Simulation summary

Crystal & Case & Theory & Remark & log10 of the site-normalized backward rate constant in s⁻¹ at unit coverages, 300 °C \\
\hline
reaction Mo(C6H6)2* → Mo(cyclo[CCHCHCHCHCH])(C6H6)* + H* on Mo(110) precovered with 11.4 O per nm² & periodic surface cell of 1.75 square nanometres & harmonic transition-state theory on r2SCAN+rVV10//rev-vdW-DF2 & the same calculation in rev-vdW-DF2 missed its lab check on clean surfaces' barriers; the layer rearranges into a higher form than its reference, and a lower one may exist; the layer has a lower arrangement that the search missed; the barrier may be too high, as the path starts above the reactants' lowest state & -10.5 \\
the reaction MoCl* + H* → Mo* + HCl* on Mo/Si-terminated tetragonal MoSi2(110) & - & harmonic transition-state theory on r2SCAN+rVV10//rev-vdW-DF2 & the same calculation in rev-vdW-DF2 missed its lab check on barriers & 10.5 \\